First-principles data

wurtzite aluminum nitride, Mo at the Al position, charge 0, spin 1/2, about Cs symmetry, nucleus: N with 3 Al at 1.87 to 1.89 Å and 1 Mo at 1.98 Å, 1.98 Å from the atom with the most spin, mean of 2 alike | HSE (remark: the ground state is unsure; the sign means little, as η is near 1) | quadrupole coupling eQVzz/h of ¹⁴N -0.46 MHz | field-gradient asymmetry η 0.95